## reaction NiCp(NO)* → Ni(Cp)* + NO* on Ni/Si-terminated NiSi(111)
harmonic transition-state theory on RPBE//rev-vdW-DF2 results
log10 of the forward rate constant in s⁻¹ (200 °C): 9.5
log10 of the forward rate constant in s⁻¹ (300 °C): 10.1
log10 of the forward rate constant in s⁻¹ (400 °C): 10.5
log10 of the backward rate constant in s⁻¹ (300 °C, per site at unit coverages): 4.1
log10 of the reaction probability per collision from the gas (300 °C): 0.0

## mono-F-terminated Si(111), one F per top-layer Si, etch step (*Si)3SiF + F(g) → (*Si)2SiF2 + *Si• (F• breaking the Si-Si back bond), 1.15 nm² cell
r2SCAN+rVV10 results
remark: its electronic state is in doubt
length of the new Si-F bond in the product: 1.60 Å

## La substituting for Hf at a (011)-oriented head-to-tail 90° domain wall in ferroelectric orthorhombic HfO₂ (Pca21), a twin that exchanges b and c, by the operation (a,c,b), charge -1, defect at (0.5, 0.5, 0) of the non-polar parent's cell, one defect per 74 Å² of wall, wall moving with oxygen staying in its cation tetrahedron
r2SCAN on r2SCAN+rVV10 geometries results
remark: not checked against measurements
barrier for the same area of wall without the defect: 0.064 eV

## 4H-SiC (P63mc) with B on 1.56% of the Si sites (7.6×10²⁰ cm⁻³), periodic array of neutral dopants, site beside 4 C (hexagonal), at the undoped r2SCAN lattice, site symmetry 3m, no spin-orbit coupling
r2SCAN results
remark: not checked against measurements; another form is close in energy, and other methods may prefer it
Fermi level below the valence band edge (undoped host with as many holes in jellium): 0.134 eV

## rhodium silicide (Rh₂Si) in Pnma, (102)-oriented surface, outer planes as cut: Si/Si/Si/Rh at depths of 0.0/0.1/0.2/0.4 Å, axes: 5.5 × 3.9 × 7.4 Å
optB88-vdW//rev-vdW-DF2 results
remark: not checked against measurements
surface energy (at mid-range chemical potentials): 2.16 J/m²

## regular homopolar Ge-Ge bond near the GeO₂/Ge(001) interface, 1.1 Å into the Ge from interface 1, total charge +1, reaction: Ge-H-Ge → Ge-Ge + H on a nearby anion
r2SCAN results
remark: one path at one site in one model; more than one step, with one saddle converged; not checked against measurements
forward barrier: 1.06 eV

## elementary step cyclo[CH(O)CH₂CH₂CHCHCH]* → 1,3-CHD* + O* over Ru(10-11), chd: 1,3-cyclohexadiene
r2SCAN+rVV10//rev-vdW-DF2 results
remark: the same calculation in rev-vdW-DF2 missed its lab check
activation barrier from the adsorbed reactant: 0.57 eV

## surface reaction BBB_ads → B2_ads + B_ads on single-crystal Ir(111)
harmonic transition-state theory on r2SCAN+rVV10//rev-vdW-DF2 results
remark: the same calculation in rev-vdW-DF2 missed its lab check on barriers
log10 of the forward rate constant in s⁻¹ (200 °C): 5.8
log10 of the forward rate constant in s⁻¹ (300 °C): 7.1
log10 of the forward rate constant in s⁻¹ (400 °C): 8.0
log10 of the backward rate constant in s⁻¹ (300 °C, per site at unit coverages): 5.6